crystal	theory	remark	segregation energy from the same defect in bulk Al3Sc (negative if bound) [eV]
diffusion of the Sc vacancy along the Σ3 (112)[1-10] symmetric tilt grain boundary in L12 Al3Sc	DFT-r2SCAN	not checked against measurements	-0.39